According to PBEsol+D3(BJ), Mg2SeIBr (C2/m) has an energy of mixing ΔE_mix (reference states: Mg2SeI2 and Mg2SeBr2, both in space group P-3m1) of 0.607 meV per atom.

At the HSE06+D3(BJ) level, ordered Mg2SeI1.5Br0.5 (Cm) (remark: doubtful: it includes the strain energy of another functional's geometry) shows an energy of mixing ΔE_mix (reference states: Mg2SeI2 and Mg2SeBr2, both in space group P-3m1) of 3.830 meV per atom.